Calculated properties

Crystal; Space group; Theory; Result
Mg2 N5 Zr3; P6_3/mmc; r2SCAN; bulk modulus B 201 GPa
PbZrO4; P2/c; r2SCAN; elastic modulus 162 GPa
In4 S1 Se5; C2/m; HSE06; theoretical band gap E_g 0.30 eV
NaSn2Sb2; R-3m; r²SCAN+rVV10; "ρ_calc 5.27 g/cm^3; formation energy with respect to competing phases 16 meV/atom; cohesive energy E_c 2.92 eV atom⁻¹; density of states at the Fermi level 0.27 per eV per atom"